{"compound": "cesium peroxide", "space_group": "#64", "system": "(110) surface, 15.9 Å slab", "method": "PBEsol", "E_vac − E_CBM [eV]": 0.80}
{"compound": "L12 Pd₃Fe", "system": "Ni_Fe defect, doped with 12.5% nickel", "method": "PBEsol", "remark": "doubtful: the k-mesh, or the interpolation on it, may be too coarse", "net spin magnetic moment per cell [Bohr magnetons]": 30.62}
{"compound": "YLu7C3N", "space_group": "Cm", "method": "r²SCAN+SOC", "remark": "doubtful: it includes the strain energy of another functional's geometry", "ΔHf [eV/atom]": -0.73}
{"compound": "AuPtCa₂", "space_group": "#123", "method": "r2SCAN", "lattice parameter a [angstrom]": 3.544, "unit cell dimension c [angstrom]": 7.075, "calculated density [g/cm^3]": 8.826, "average nearest-neighbour interatomic distance [angstrom]": 3.040, "shortest interatomic distance d_min [angstrom]": 3.013}
{"compound": "PtCo₄Ir", "space_group": "#164", "system": "(101̄0) surface, 6.8 Å slab", "method": "HSE06", "total magnetic moment per atom [μB/atom]": 1.55}
{"compound": "MoSTe", "system": "nanosheet", "method": "r2SCAN", "lattice parameter a [angstrom]": 3.369, "length of lattice vector b [angstrom]": 5.801, "separation of the outermost nuclei along the surface normal [angstrom]": 3.673}
{"compound": "Mo₈NbTa₂", "space_group": "#12", "system": "(001) surface, 13.7 Å slab", "method": "HSE12s", "remark": "doubtful: it includes the strain energy of another functional's geometry", "specific surface energy [J/m^2]": 3.62}
{"compound": "Y₂CaTe₃", "space_group": "#164", "system": "neutral Te_Ca defect, calculated in a cell of 24 atoms", "method": "MS0", "near-Fermi-level density of states (DOS, window half-width ≈ 0.4 eV) [states/eV per atom]": 0.357}
{"compound": "InSc₂N₃", "space_group": "#15", "system": "(010) surface, 4.8 Å slab", "method": "r2SCAN", "calculated band gap [eV]": 0.00}
{"compound": "SnCu₂Br₆", "space_group": "#148", "system": "nanosheet, 4 monolayers", "method": "rVV10", "cleavage energy Ecl [J/m^2]": 0.33}
{"compound": "hcp Ag", "space_group": "P63/mmc", "system": "Li substituting for Ag, 1 in 36", "method": "r2SCAN", "lattice parameter a [angstrom]": 2.896, "unit cell dimension c [angstrom]": 4.758, "average nearest-neighbor distance at the 12-coordinate dopant site [angstrom]": 2.883, "change in cell volume per atom [%]": -0.383}
{"compound": "AuPd₂Sc₃Mg₃", "system": "(101̄0)-oriented film, around 12 Å in thickness, indices relative to the ordered structure's axes, outermost Mg exchanged for In", "method": "optB86b-vdW", "E_vac − EF [eV]": 3.90}
{"compound": "scandium(III) selenide", "space_group": "#11", "method": "HSE06", "mean atomic volume [Å^3/atom]": 24.8}
{"compound": "CuYO₃", "space_group": "#62", "method": "HSE06", "calculated minimum direct band gap [eV]": 1.757}
{"compound": "Sn₂AgLa₂", "space_group": "#127", "method": "PBEsol", "bulk modulus B0 [GPa]": 63}
{"compound": "Ba2PdGa2", "space_group": "C2/m", "method": "PBEsol", "ΔHf [eV/atom]": -0.50}
{"compound": "LiBa3SrBi3O12", "space_group": "R-3m", "method": "r²SCAN0", "calculated band gap [eV]": 3.00}
{"compound": "Mn₃Ge", "space_group": "#223", "method": "HSE06", "remark": "doubtful", "ΔHf [eV/atom]": 0.05}
{"compound": "PtSeTe", "space_group": "#12", "system": "Br_Te defect, on 1 of 12 sublattice sites", "method": "N12", "near-Fermi-level density of states (DOS, window half-width ≈ 0.4 eV) [states/eV per atom]": 0.376}
{"compound": "Mg2SiO4", "space_group": "P-3m1", "system": "Cu substituting for Si, 1 in 6", "experiment": "undoped Mg2SiO4 (forsterite, Pnma): optical gap = 7.5 eV (single crystal, onset of absorption, possibly excitonic, band gap may be higher, optical transmission)", "method": "r²SCAN0", "calculated maximum gap around the Fermi energy [eV]": 4.080, "calculated E_LUMO − E_HOMO [eV]": 3.349, "net spin magnetic moment per cell [Bohr magnetons]": 3, "maximum spin magnetic moment on a single atom [Bohr magnetons]": 1.038}
{"compound": "Mg2Y2AgAu3", "space_group": "I4mm", "method": "MACE-MPA-0 (machine-learned potential)", "Hill shear modulus [GPa]": 27.92, "Young's modulus (Voigt–Reuss–Hill average) [GPa]": 72.66, "highest Γ-point phonon frequency of the simulation cell [1/cm]": 206.1, "mixing energy relative to MgYAu₂ and MgYAg₂ in the P4/mmm structure [meV per atom]": -7.348, "Poisson's ratio (Voigt–Reuss–Hill average)": 0.301, "vL (polycrystal) [km s⁻¹]": 3.276}
{"compound": "HfCu₂SSe₂", "space_group": "#2", "system": "neutral V_S defect, 24-atom supercell, referenced to the pure elements", "method": "HSE06", "remark": "doubtful: it includes the strain energy of another functional's geometry", "ΔEf [eV]": 4.08}
{"compound": "Mg11AuZn2Ga2", "space_group": "P1", "system": "close pair", "method": "PBEsol", "remark": "doubtful: the reference from which the result counts may be unsound", "E(pair) − E(isolated defects) [eV]": -0.220}
{"compound": "BiPt₂Y₂", "space_group": "#127", "system": "La_Y defect, on 1 of 12 sublattice sites", "method": "r2SCAN", "near-Fermi-level density of states (DOS, window half-width ≈ 0.4 eV) [states/eV per atom]": 0.407}
{"compound": "BaCrO4", "space_group": "Cmcm", "method": "PET-MAD-S 1.6 (machine-learned potential)", "Hill shear modulus [GPa]": 13.89, "Young's modulus (Voigt–Reuss–Hill average) [GPa]": 37.78, "Poisson's ratio (Voigt–Reuss–Hill average)": 0.359, "vL (polycrystal) [km s⁻¹]": 4.018, "polycrystalline transverse sound velocity [km s⁻¹]": 1.882, "ΘD (elastic) [K]": 241.3}
{"compound": "Al₂Sc₃YN₆", "space_group": "#8", "system": "O_N defect (next to 1 Al and 5 Sc), doped with 16.7% oxygen", "method": "mTASK", "calculated maximum gap around the Fermi energy [eV]": 1.886, "calculated E_LUMO − E_HOMO [eV]": 0.000}
{"compound": "NiCoY₂O₆", "space_group": "#148", "system": "neutral V_Co defect, calculated in a cell of 40 atoms", "method": "r2SCAN", "net spin magnetic moment per cell [Bohr magnetons]": 7.001, "maximum spin magnetic moment on a single atom [Bohr magnetons]": 1.512}
{"compound": "LaY2Ga2", "space_group": "Fmmm", "method": "r2SCAN", "mean atomic volume [Å^3/atom]": 27.5}
{"compound": "MnCaOS", "space_group": "#36", "system": "(100) surface, 9.4 Å slab", "method": "HSE06", "remark": "not the ground state", "average nearest-neighbour interatomic distance [angstrom]": 2.133, "extent of the slab's atomic coordinates along the surface normal [angstrom]": 7.795, "shortest interatomic distance d_min [angstrom]": 1.887}
{"compound": "InNi₂PdSb", "space_group": "#156", "method": "HSE12s", "near-Fermi-level density of states (DOS, window half-width ≈ 0.4 eV) [states/eV per atom]": 0.381}
{"compound": "CuY₃", "space_group": "#123", "system": "(110) surface, 12.2 Å slab", "method": "HSE06", "calculated band gap [eV]": 0.00}
{"compound": "Al₂CuNiIr₂Zr₂", "space_group": "#115", "method": "N12", "near-Fermi-level density of states (DOS, window half-width ≈ 0.4 eV) [states/eV per atom]": 0.644}